DFT results

the reaction NH* + O* → OH* + N* on Al/Rh-terminated RhAl(110) by r²SCAN+rVV10//rev-vdW-DF2 (remark: the same calculation in rev-vdW-DF2 missed its lab check) → reaction barrier referenced to the separately adsorbed reactants 2.30 eV
diamond (carbon), substitutional Zn (Zn$_{\mathrm{C}}$), in its lowest form at each charge by DFT-HSE06 → lowest principal elastic dipole moment at charge -1 and E$_F$ = E$_v$ (positive sign: defect expands the lattice) 21.8 eV, intermediate principal component of the defect elastic dipole in charge state -1, Fermi energy at the valence-band maximum, positive for a defect that expands the host 33.8 eV, maximum eigenvalue of the elastic dipole tensor P$_{ij}$ for q = -1 and E$_F$ = E$_{VBM}$ (positive = expansive) 33.8 eV